Compound  Case  Theory  Remark  C_Q(¹⁷O) [MHz]
amorphous InGaZnO4  O atom (bonded to 2 In, 1 Ga and 1 Zn; 3.61 Å from the defect) at an O vacancy holding one H (charge +1; as H on metal; the missing O was bonded to 3 In and 1 Ga; nearest metals Ga at 1.9 Å, In at 2.2 Å, In at 2.4 Å, In at 2.6 Å and Ga at 3.6 Å)  LAK on r2SCAN geometries  such values missed their lab check; a learned potential made the glass  3.82